DFT results

Calculations on an N atom (bonded to 2 C, and to Ir of the surface) of intact adsorbed pyridine on Ir(111) with a quarter monolayer of O adsorbed at fcc hollows in a (2×2) pattern (coverage 0.98 per nm²) with r²SCAN on r²SCAN+rVV10 geometries (remark: at best metastable, as a reacted form is lower) yield an atoms-in-molecules (AIM) charge on N in the ground state of -1.24 e, an atoms-in-molecules (AIM) charge on N with the core vacancy present and its charge counted of -1.19 e and an adsorbate's uptake of Bader electrons in response to core ionisation (overstates the charge transfer) of 0.77.
Calculations on an N atom (in C12H33HfN4; bonded to H, 2 C and Hf; donating an H bond to O) of reacted Hf(NEtMe)4 (turned into C12H33HfN4 (with H from the slab, on O)) on amorphous Al2O3 with 7.2 OH per nm² (coverage 0.45 per nm²) with r²SCAN on r²SCAN+rVV10 geometries (remark: one small patch, and a learned potential made the glass; the surface is metastable, as it has a lower form; other products may be lower) yield an atoms-in-molecules (AIM) charge on N in the ground state of -1.25 e, an atoms-in-molecules (AIM) charge on N with the core vacancy present and its charge counted of -1.22 e and an adsorbate's uptake of Bader electrons in response to core ionisation (overstates the charge transfer) of 0.10.
With r²SCAN on r²SCAN+rVV10 geometries, we obtain for an N atom (in ClH7HfN3Si; bonded to 2 H, Si and Hf) of the adsorbed product of the step Hf-N-H* + SiH2Cl2 → Hf-N-SiH2Cl* + HCl (earlier: HfCl4 binds at N-H and loses Cl as HCl, then NH3 replaces the grafted group's Cl with NH2, releasing HCl (three times)) on β-Si3N4(0001) (6.0 NH2/nm², 6.0 NH/nm²) (coverage 0.67 per nm²) (remark: the product may have lower forms) an atoms-in-molecules (AIM) charge on N in the ground state of -1.49 e, an atoms-in-molecules (AIM) charge on N with the core vacancy present and its charge counted of -1.35 e and an adsorbate's uptake of Bader electrons in response to core ionisation (overstates the charge transfer) of 0.18.
Calculations on an N atom (bonded to 1 N at 1.38 Å and 3 Ti at 2.10 to 2.25 Å; bonded to the added N; in the electrode's outer plane) at interstitial N (1.2 Å outside the electrode's outer plane) in a stack of amorphous HfO2 between TiN(001) electrodes with 5.2 more O per nm² with r2SCAN (remark: one small model of the interface; the stack has a lower, rebuilt form; includes a wider rearrangement of the stack) yield a nitrogen net charge from Bader partitioning of the ground-state density of -1.06 e.
Calculations on interstitial N in monoclinic ZrO2 (P21/c) (charge +1, atom: N with 2 O at 1.46 to 1.51 Å and 2 Zr at 2.16 to 2.47 Å, part of the defect) with r2SCAN yield a QTAIM atomic charge of N in the ground state of -0.15 e.
Calculations on an N atom (bonded to 3 C; one of 2 alike) of intact adsorbed 1,3-dimethylimidazol-2-ylidene on O-covered Mo(110) (0.50 ML, threefold sites, 2×1) (coverage 0.89 per nm²) with r²SCAN on r²SCAN+rVV10 geometries yield an atoms-in-molecules (AIM) charge on N in the ground state of -1.33 e, an atoms-in-molecules (AIM) charge on N with the core vacancy present and its charge counted of -1.22 e and an adsorbate's uptake of Bader electrons in response to core ionisation (overstates the charge transfer) of 0.65.
With r²SCAN on r²SCAN+rVV10 geometries, we obtain for an N atom (bonded to 2 H and C, and to Ru of the surface) of intact adsorbed aniline on clean RuAl(110) slab (coverage 1.00 per nm²) an atoms-in-molecules (AIM) charge on N in the ground state of -1.21 e, an atoms-in-molecules (AIM) charge on N with the core vacancy present and its charge counted of -1.28 e and an adsorbate's uptake of Bader electrons in response to core ionisation (overstates the charge transfer) of 0.63.
Calculations on N bound to the Si vacancy in Ni3Si (Pm-3m, #221) (N next to 1 Si and 4 Ni) with r2SCAN yield a QTAIM atomic charge q(N) of -1.42 e and a Bader atomic volume of nitrogen of 9.2 Å3.
With r2SCAN, we obtain for a H interstitial defect neighboring N-site C in BN (F-43m, #216) (charge 0, atom: N with 4 B at 1.55 to 1.58 Å, 1.9 Å from the defect) a QTAIM atomic charge of N in the ground state of -2.18 e and a Δq_Bader(N) relative to the pristine bulk of 0.01 e.
With r²SCAN on r²SCAN+rVV10 geometries, we obtain for an N atom (bonded to 2 C and Si, and to Si of the surface) of intact adsorbed SiH(NMe2)3 on bare NiSi(010), in the setting Pnma, whose b is the shortest axis (coverage 0.89 per nm²) (remark: the thin slab distorts; the surface is metastable, as it has a lower form; at best metastable, as a reacted form is lower) an atoms-in-molecules (AIM) charge on N in the ground state of -1.61 e, an atoms-in-molecules (AIM) charge on N with the core vacancy present and its charge counted of -1.39 e and an adsorbate's uptake of Bader electrons in response to core ionisation (overstates the charge transfer) of 0.52.
With r2SCAN, we obtain for Al-site C in w-AlN (charge -1, atom: N with 1 C at 1.59 Å and 3 Al at 1.91 to 1.93 Å, 1.6 Å from the defect) a QTAIM atomic charge of N in the ground state of -1.92 e and a Δq_Bader(N) relative to the pristine bulk of 0.48 e.
With r²SCAN on r²SCAN+rVV10 geometries, we obtain for an N atom (bonded to 2 C and Zr, and to Ga of the surface) of intact adsorbed Zr(NMe2)4 on clean amorphous InGaZnO4 surface (coverage 0.86 per nm²) (remark: one small patch, and a learned potential made the glass; partly dissociated, with a bond stretched by over 18%) an atoms-in-molecules (AIM) charge on N in the ground state of -1.28 e, an atoms-in-molecules (AIM) charge on N with the core vacancy present and its charge counted of -1.21 e and an adsorbate's uptake of Bader electrons in response to core ionisation (overstates the charge transfer) of 0.24.
With r²SCAN on r²SCAN+rVV10 geometries, we obtain for an N atom (in C6H19AlN3; bonded to 2 C and Al; one of 2 alike) of reacted Al(NMe2)3 (turned into C6H19AlN3 (with H from the slab, on Si)) on H-terminated Si(100)-(2×1) (one H per dimer atom) (coverage 0.85 per nm²) (remark: other products may be lower) an atoms-in-molecules (AIM) charge on N in the ground state of -1.49 e, an atoms-in-molecules (AIM) charge on N with the core vacancy present and its charge counted of -1.29 e and an adsorbate's uptake of Bader electrons in response to core ionisation (overstates the charge transfer) of 0.16.
With r²SCAN on r²SCAN+rVV10 geometries, we obtain for a surface N atom (bonded to 5 Ti, and to Co of the adsorbate; 0.1 Å below the adsorbate-free surface's top heavy atom) beside intact adsorbed CoCp(CO)2 on clean TiN(100) slab (coverage 0.86 per nm²) (remark: partly dissociated, with a bond stretched by over 18%) an atoms-in-molecules (AIM) charge on N in the ground state of -1.70 e and an atoms-in-molecules (AIM) charge on N with the core vacancy present and its charge counted of -1.44 e.
Calculations on an N atom (in N2, which has no bond to the surface; bonded to N; one of 2 alike) of reacted N2O (split into N2 (with no bond to the surface) and O (on Ge)) on clean Ge(100)-p(2×2) with buckled dimers (coverage 0.78 per nm²) with r²SCAN on r²SCAN+rVV10 geometries (remark: other products may be lower) yield an atoms-in-molecules (AIM) charge on N in the ground state of -0.28 e.
With r²SCAN on r²SCAN+rVV10 geometries, we obtain for an N atom (in C12H31MoN4; bonded to H, 2 C and Mo) of reacted Mo(NtBu)2(NMe2)2 (turned into C12H31MoN4 (with H from the slab, on O)) on amorphous SiO2 with 4.1 OH groups/nm² (coverage 0.34 per nm²) (remark: one small patch, and a learned potential made the glass; the surface is metastable, as it has a lower form; other products may be lower) an atoms-in-molecules (AIM) charge on N in the ground state of -1.14 e, an atoms-in-molecules (AIM) charge on N with the core vacancy present and its charge counted of -1.20 e and an adsorbate's uptake of Bader electrons in response to core ionisation (overstates the charge transfer) of 0.05.